Simulation summary

reduced-density amorphous InGaZnO₄ (ρ = 4.75 g cm⁻³), O atom (bonded to 2 In and 1 Zn; 3.71 Å from the defect) at interstitial H (charge -1; as a hydroxyl; nearest metals Ga at 2.3 Å, In at 2.6 Å, Zn at 3.0 Å, Ga at 3.1 Å and In at 3.1 Å) | r2SCAN meta-GGA (remark: not checked against measurements; a learned potential made the glass; metals trap two of the electrons, and in HSE06 such forms are almost never as stable as charge +1; without the cell's charged background, about 0.2 eV higher per unit of positive charge; with the core hole its sign may differ) | initial-state ΔBE(O 1s) vs. the O mean in the defect-free film: -0.53 eV | initial-state ΔBE(O 1s) vs. the same atom without the defect: -0.15 eV